When a surface Ru atom (bonded to 9 Ru, and to N of the adsorbate; 0.1 Å above the adsorbate-free surface's top heavy atom) beside intact adsorbed SiMe3(NEt2) on uncovered (0001) face of ruthenium (adsorbate coverage of 0.99 per nm²) is calculated with RPBE ΔSCF on r2SCAN+rVV10 geometries (remark: its lab check passed, but had no case like this), the core-level Ru 3d5/2 binding energy (from the Fermi level, calibrated to one measured line) is 279.71 eV and the core-level Ru 3d5/2 binding-energy shift (relative to the substrate's own line) is -0.28 eV.
When a surface Ru atom (bonded to 6 Al and 4 Ru, and to Sn of the adsorbate; level with the adsorbate-free surface's top heavy atom) beside reacted SnCl4 (split into Cl2Sn (on Ru) and 2 × Cl (on Al and Ru)) on bare RuAl(110) (coverage 1.00 per nm²) is calculated with PBEsol ΔSCF on r2SCAN+rVV10 geometries (remark: its lab check passed, but had no case like this; its calibration, in a metal, may not carry over; other products may be lower), the core-level Ru 3d5/2 binding energy (from the Fermi level, calibrated to one measured line) is 278.82 eV.